DFT results

| Formula | System | Theory | Remark | Result |
|---|---|---|---|---|
| clean (111) facet of Cu₂O | ordered monolayer of the amine C4H11N (R-NH2 → RNH2*, R = butyl), 4.84 molecules per nm², 3 per cell | optB88-vdW on rev-vdW-DF2 geometries | this kind of calculation missed its lab check; such changes were mostly too negative; a non-stoichiometric surface may be more stable; not every molecule is bonded to the surface; includes a rearrangement of the surface | surface-dipole contribution to the work function change on coating (vacuum-level step, no band bending) -2.49 eV |
| bare anatase TiO2(101) | ordered monolayer of the thiol C18H38S (R-SH → RS* + H*, R = octadecyl, H* on a surface anion), 5.17 molecules per nm², 2 per cell | r2SCAN+rVV10 on rev-vdW-DF2 geometries | this kind of calculation missed its lab check; such changes were mostly too negative; not every molecule is bonded to the surface; protons moved, so the layer isn't quite the equation's product | surface-dipole contribution to the work function change on coating (vacuum-level step, no band bending) -1.43 eV |
| bare Mo(110) | ordered monolayer of the amine C12H27N (R-NH2 → RNH2*, R = dodecyl), 3.58 molecules per nm², 1 per cell | optB88-vdW on rev-vdW-DF2 geometries | this kind of calculation missed its lab check; such changes were mostly too negative; noisy by about 0.05 eV | overlayer-induced change in work function ΔW -2.33 eV |
| Al₂O₃(0001) (α phase, clean surface) | ordered monolayer of the carboxylic acid C19H38O2 (R-COOH → RCOO* + H*, R = octadecyl, H* on a surface anion), 5.11 molecules per nm², 1 per cell | rev-vdW-DF2 | this kind of calculation missed its lab check; such changes were mostly too negative | surface-dipole contribution to the work function change on coating (vacuum-level step, no band bending) -0.46 eV |
| (001) face of bare monoclinic WO₃ | ordered monolayer of the carboxylic acid C19H38O2 (R-COOH → RCOO* + H*, R = octadecyl, H* on a surface anion), 3.69 molecules per nm², 2 per cell | rev-vdW-DF2 | this kind of calculation missed its lab check; such changes were mostly too negative; protons moved, so the layer isn't quite the equation's product | surface-dipole contribution to the work function change on coating (vacuum-level step, no band bending) -1.91 eV |
| bare (100)-oriented copper surface | ordered monolayer of the phosphonic acid C10H6F17O3P (R-PO(OH)2 → RPO3* + H2, R = 1H,1H,2H,2H-perfluorodecyl), 3.16 molecules per nm², 1 per cell | rev-vdW-DF2 | this kind of calculation missed its lab check; such changes were mostly too negative | overlayer-induced change in work function ΔW 1.64 eV |
| bare Ag(111) | ordered monolayer of the thiol C18H38S (R-SH → RS* + ½ H2, R = octadecyl), 5.56 molecules per nm², 2 per cell | rev-vdW-DF2 | this kind of calculation missed its lab check; without the metal adatoms that real thiolates bind; such changes were mostly too negative | overlayer-induced change in work function ΔW -0.94 eV |
| bare W(110) | ordered monolayer of the phosphonic acid C12H27O3P (R-PO(OH)2 → RPO3H* + ½ H2, R = dodecyl), 4.04 molecules per nm², 2 per cell | r2SCAN+rVV10 on rev-vdW-DF2 geometries | this kind of calculation missed its lab check; such changes were mostly too negative | overlayer-induced change in work function ΔW -2.99 eV |
| bare (0001)-oriented ruthenium surface | ordered monolayer of the phosphonic acid C2H7O3P (R-PO(OH)2 → RPO3H* + ½ H2, R = ethyl), 3.17 molecules per nm², 1 per cell | optB88-vdW on rev-vdW-DF2 geometries | this kind of calculation missed its lab check; such changes were mostly too negative; noisy by about 0.05 eV | overlayer-induced change in work function ΔW -2.31 eV |
| bare (111)-oriented gold surface | ordered monolayer of the thiol C11H24S (R-SH → RS* + ½ H2, R = undecyl), 4.58 molecules per nm², 1 per cell | r2SCAN+rVV10 on rev-vdW-DF2 geometries | this kind of calculation missed its lab check; without the metal adatoms that real thiolates bind; such changes were mostly too negative; without the herringbone reconstruction | overlayer-induced change in work function ΔW -1.40 eV |
| H:Si(100)-(2×1) with one Si–H bond per dimer atom | ordered monolayer of the alkyne C8H6 (Si-H* + R-C≡CH → Si-CH=CHR*, R = phenyl), 3.38 molecules per nm², 2 per cell | r2SCAN+rVV10 on rev-vdW-DF2 geometries | this kind of calculation missed its lab check; such changes were mostly too negative | surface-dipole contribution to the work function change on coating (vacuum-level step, no band bending) -0.90 eV |
| (1̄11) face of bare monoclinic HfO₂ | ordered monolayer of the thiol C11H22S (R-SH → RS* + H*, R = undec-10-enyl, H* on a surface anion), 4.58 molecules per nm², 2 per cell | optB88-vdW on rev-vdW-DF2 geometries | this kind of calculation missed its lab check; such changes were mostly too negative; protons moved, so the layer isn't quite the equation's product | surface-dipole contribution to the work function change on coating (vacuum-level step, no band bending) -0.47 eV |
| H:Ge(100)-(2×1) with one Ge–H bond per dimer atom | ordered monolayer of the alkene C6H12 (Ge-H* + R-CH=CH2 → Ge-CH2CH2R*, R = butyl), 3.13 molecules per nm², 1 per cell | optB88-vdW on rev-vdW-DF2 geometries | this kind of calculation missed its lab check; such changes were mostly too negative | surface-dipole contribution to the work function change on coating (vacuum-level step, no band bending) -0.66 eV |
| α-cristobalite SiO₂(101) surface with 4.9 single silanol groups per nm² | ordered monolayer of the silanetriol C6H7F9O3Si (O-H* + R-Si(OH)3 → O-Si(OH)2R* + H2O, R = 1H,1H,2H,2H-perfluorohexyl), 2.45 molecules per nm², 1 per cell | r2SCAN+rVV10 on rev-vdW-DF2 geometries | this kind of calculation missed its lab check; such changes were mostly too negative; the silanes aren't cross-linked | surface-dipole contribution to the work function change on coating (vacuum-level step, no band bending) 0.74 eV |
| clean (100) facet of TiN | ordered monolayer of the thiol C11H24OS (R-SH → RS* + ½ H2, R = 11-hydroxyundecyl), 4.48 molecules per nm², 2 per cell | r2SCAN+rVV10 on rev-vdW-DF2 geometries | this kind of calculation missed its lab check; such changes were mostly too negative | overlayer-induced change in work function ΔW 1.08 eV |
| bare monoclinic ZrO2(-111) | ordered monolayer of the amine C18H39N (R-NH2 → RNH2*, R = octadecyl), 2.25 molecules per nm², 1 per cell | optB88-vdW on rev-vdW-DF2 geometries | this kind of calculation missed its lab check; such changes were mostly too negative | surface-dipole contribution to the work function change on coating (vacuum-level step, no band bending) -1.38 eV |
| bare (111)-oriented iridium surface | ordered monolayer of the thiol C18H38S (R-SH → RS* + ½ H2, R = octadecyl), 4.49 molecules per nm², 2 per cell | r2SCAN+rVV10 on rev-vdW-DF2 geometries | this kind of calculation missed its lab check; such changes were mostly too negative | overlayer-induced change in work function ΔW -2.10 eV |